Ni8IrS8 (Fm-3m) by r2SCAN => nearest neighbours (Ni–S) 2.13 Å, nearest neighbours (Ir–S) 2.40 Å
Li$_{2}$Pb$_{2}$WO$_{6}$ (P$\bar{3}$, #147) by r2SCAN+rVV10 shifted to the HSE06 gap => refractive index at 589 nm (across c) 2.30, refractive index at 589 nm (along c) 2.34
BiAlGeO$_{5}$ (C2/c, #15) by r2SCAN => formation energy -2.12 eV per atom
Rb$_{2}$TlMgF$_{5}$ (Immm, #71) by HSE06 => theoretical band gap 5.62 eV